[hybrid DFT (HSE06)] zinc telluride (ZnTe), Ni_Zn, spin magnetic moments of 2 and 1 μB in charge states 0 and -1, respectively (remark: such values missed their lab check): luminescence band width at 0 K for capture of an electron by the defect with charge 0 = 0.11 eV, emission FWHM at 0 K for hole capture in charge state -1 = 0.12 eV
[hybrid DFT (HSE06)] polar orthorhombic (Pca21) HfO2 with Sr on 3.12% of the cation sites and Nb on 6.25% of the cation sites, zero external stress, random alloy modelled by one Hf29Nb2SrO64 SQS (remark: not checked against measurements): a-axis lattice constant = 5.257 Å, b-axis lattice parameter = 5.041 Å, unit-cell parameter c = 5.072 Å
[transition-state theory with Eckart tunneling on ωB97M-V//ωB97X-D3(BJ)] the gas-phase oxidative addition RhCp(CO) + HF → RhHCpF(CO) (remark: this method missed its lab check on rates; may be far slower at low pressure): log10 of the per-collision reaction probability at 100 °C in the high-pressure limit = -5.7, log10 of the per-collision reaction probability at 200 °C in the high-pressure limit = -5.4, log10 of the per-collision reaction probability at 300 °C in the high-pressure limit = -5.2, log10 of the per-collision reaction probability at 400 °C in the high-pressure limit = -5.0
[PBE0-D3(BJ)//ωB97X-D3(BJ)] gas-phase dissociative ionization e⁻ + SbCl2(NEt2) → SbCl(NEt2) + Cl⁺ + 2 e⁻ (remark: not checked against measurements): 0 K thermochemical limit for the reaction = 16.45 eV
[rev-vdW-DF2] amorphous InGaZnO4 with 6.9 OH per nm², band of the Al-O stretch of O bonded to Al and two Zn (mixed with the skeletal bend at Zn bonded to four O; one mode per cell) at the reacting site before the step O-AlCl2* + H2O → O-AlCl(OH)* + HCl (earlier: AlCl3 monomer binds at O-H and loses Cl as HCl), 1.2 nm² cell (remark: not checked against measurements; one small patch, and a learned potential made the glass): integrated IR absorption intensity per cell, polarised along the surface normal = 51 km/mol
[HISS] O vacancy with added 2 H near the interface of SiO2 on Si(001) (model 3), 5.6 angstroms inside the SiO2 (amorphous) from interface 1 (remark: one site in one model; one charge is only metastable; the passivant doesn't stay bonded at the defect; includes a wider rearrangement of the stack; its rebonding leaves an atom further out short of a bond; the defect moves or rebonds away from this site; the same calculation in HSE06 missed its lab check): +4/0 CTL with respect to the VBM of Si = -1.28 eV
[DLPNO-CCSD(T)/CBS//B3LYP-D4 plus ωB97M-V/SMD solvation] Si–N bond cleavage by F⁻ in the silicon nitride cluster model Si(NH2)2(OH)-NHSiH3 in aqueous solution, associative pathway, 2 additional explicit waters, etchant concentration 1 mol/L (remark: this method missed its lab check; in ωB97M-V/SMD it lies below a neighboring minimum, so is no barrier from that side): TS3 free energy vs. free reactants (H transfer with Si-N bond rupture, 25 °C) = 64.4 kJ/mol
[DFT (LDA)] antipolar orthorhombic (Pbca) ZrO2 doped with 6.25 cat.% Er, charge-compensated by oxygen vacancies on 1.56% of the O sites, film constrained in plane to the (001) net of the polar phase, biaxially strained by -2%, own lowest-energy orientation, alloy modeled by one Zr30Er2O63 SQS (remark: not checked against measurements; 4f levels left out): calculated energy gap (counting any defect levels) = 3.39 eV
[rev-vdW-DF2//r2SCAN+rVV10] (010) surface of YF3 with one extra YF3 unit, reaction Y* + 3 F* + 3 Hacac(g) → Y(acac)3(g) + 3 HF(g) at the added Y atom (originally bonded to 6 F), 1.66 nm² slab cell (remark: r2SCAN+rVV10 missed its lab check on which materials etch): overall reaction energy per removed atom = 1.87 eV
[r2SCAN+rVV10] cubic zinc-blende AlN with 4.17% of the cations substituted by Be and 4.17% by Ti, zero external stress, random alloy modelled by one Al44Be2Ti2N48 SQS: effective coordination of Al atoms = 4.0, mean interatomic distance from Al to its bonded neighbors = 1.889 Å, effective coordination of Ti atoms = 4.0, mean interatomic distance from Ti to its bonded neighbors = 1.911 Å, effective coordination of Be atoms = 3.8, mean interatomic distance from Be to its bonded neighbors = 1.827 Å
[rev-vdW-DF2] reaction Mo(CO)6* → Mo(CO)5* + CO* on Si-terminated tetragonal MoSi2(112) precovered with 4.8 I per nm², slab cell with a surface area of 1.65 nm²: Mo–O distance in the transition state, breaking bond = 2.92 Å, TS imaginary mode frequency with a frozen slab (absolute value) = 41 cm⁻¹, transition-state net Bader charge of the adsorbate = -0.63 e, E_ZPE(TS) − E_ZPE(IS) = -0.03 eV
[r2SCAN+rVV10 on r2SCAN geometries] an extra Sn atom in hydrogenated amorphous carbon (a-C:H) with 36% H, mean over cells' lowest sites (remark: not checked against measurements; the glass is a bond-switching model; charge or spin leaves the guest in some cells; inside a band): (+/2+) charge transition level above the VBM = -1.17 eV, (0/+) charge transition level above the VBM = -0.05 eV
[RPBE+D4] diffusion of the pair of substitutional S and a vacancy on Ni sites in bulk NiAl (remark: the same calculation in r2SCAN missed its lab check): E_mig = 2.76 eV
[hybrid DFT (HSE06)] monoclinic zirconium(IV) oxide, Ga_Zr–C_O, charge 0, spin 1/2, on the O site with 3 Zr at a mean 2.09 Å, about C1 symmetry, nucleus: Zr with 7 O at 2.05 to 2.30 Å and 1 C at 2.76 Å, 2.76 Å from the atom with the most spin (remark: this charge is never the stable one; the isotropic part lacks core polarization): anisotropic component (A∥ − A_iso)/2 of the ⁹¹Zr hyperfine tensor = -2.60 MHz
[RPBE on rescaled r2SCAN geometries] TaN in Fm-3m, cleavage on the (111) plane, cut between atomic planes 1.27 Å apart, with Ta outermost on one side and N on the other, reconstructed in a cell of 3.11 × 5.38 Å (remark: not checked against measurements; in r2SCAN the structure is unstable, or nearly so, even before it's strained; may depend on the slab's thickness; the slab may have begun to change phase, so it may depend on the thickness; the clean faces are a reconstruction, which may need heat to form; the slab has begun to turn into another phase): relaxed W_sep (two-surface total, lowest-energy r2SCAN geometry found) = 0.255 J/m²
[r2SCAN on r2SCAN+rVV10 geometries] clean (110) surface of tungsten, intact adsorbed SiH2I2, adsorption density 0.88 nm⁻² (remark: at best metastable, as a reacted form is lower): surface work function in the presence of the adsorbate = 4.56 eV
[ωB97M-V/SMD//B3LYP-D4] the aqueous oxidation of the Si-H bond of Si(SiH3)(OH)2-H (a cluster model of silicon) by H2O2 with F⁻, 3 further explicit waters, etchant at 1 mol/L, its parts already together, multistep oxidation (remark: this method missed its lab check; probably too high, as this functional overestimates saddles with a long O-O bond): relative Gibbs free energy of transition state 2 vs. separated reactants, H–O bond forming, Si–H and O–O bonds breaking and 2 H transfers, at 25 °C = 102.5 kJ/mol
[RPBE//r2SCAN+rVV10] β-Si3N4(0001) with 6.0 NH2 and 6.0 NH per nm², reaction N-SiHCl2* + NH2 → N-SiCl2(NH2)* + H (ligand's substitution by a radical; following N-H* + SiHCl3 → N-SiHCl2* + HCl; the grafted Si is bonded to one NH of the surface), 1.50 nm² cell (remark: not checked against measurements): E_rxn (separated products vs. separated reactants) = -0.45 eV
[PBEsol on r2SCAN geometries] tantalum nitride (Ta4N5) in I4/m, No. 87, Cr_i (remark: not checked against measurements): heat of solution of Cr from bulk chromium = 1.34 eV
[DFT (r2SCAN)] scandium trialuminide (Al3Sc) in Pm-3m, No. 221, L12 phase, under P = −2 GPa, shear on the (111) plane in the [11-2] direction, remaining stress components relaxed, shear stress and strain referred to the hydrostatic state: minimum eigenvalue of the acoustic tensor at 17.5% shear strain = 11.4 GPa
[hybrid DFT (HSE06)] β-Ga2O3 in C2/m, K on Ga's site, on the Ga site with 6 O neighbours at a mean 2.00 Å, net spin 1 μB at charge -1 and 0 μB at charge -2 (remark: one charge is never the lowest (negative U); such values missed their lab check): luminescence band width at 0 K for capture of an electron by the defect with charge -1 = 0.58 eV
[DFT (r2SCAN)] amorphous Ga-Zn-O with Ga:Zn = 1:1, O atom (neighbours Ga at 1.81 Å (which has 4 O), Ga at 1.81 Å (4 O), Zn at 2.07 Å (4 O); 3.29 Å from the defect) at an O vacancy (charge +2; the missing O was bonded to 2 Ga and 1 Zn; nearest metals Ga at 1.6 Å, Ga at 2.0 Å, Zn at 2.0 Å, Zn at 3.0 Å and Zn at 3.4 Å) (remark: such values missed their lab check; a learned potential made the glass; includes a lasting rearrangement of the glass): ¹⁷O NMR quadrupolar coupling parameter C_Q = -4.99 MHz, η (EFG) = 0.83
[rev-vdW-DF2 on r2SCAN+rVV10 geometries] ZnSnO3 glass, reaction Zn-O + H2O → Zn-OH + H-O of one molecule with one Zn-O bond, one site chosen for a low-lying TS, bond length 2 Å, attacked Zn neighbors: 4 O, leaving O neighbors: 2 Zn + 1 Sn, angles to the bond: 97°, 125° (remark: barely checked against measurements; a learned potential made the glass; other bonds change too; probably about 0.2 eV too low, to judge by coupled cluster on molecules; the search is unsure in glasses with a metal; includes the molecule's move from another atom, where it may react more easily): activation barrier ΔE‡ referenced to the molecule's most stable precursor state at the bond = 0.51 eV
[HSE06//r2SCAN+rVV10] initially bare Si0.5Ge0.5(100), with buckled dimers (p(2×2)), after adsorbing 9.8 O per nm², reaction H2O(g) → O(surface) + H2(g), 1.23 nm² cell (remark: r2SCAN+rVV10 missed its lab check on metals; a rebuilt layer, which a real surface needn't reach; one random arrangement of the alloy): mean reaction energy between zero coverage and this coverage = -1.39 eV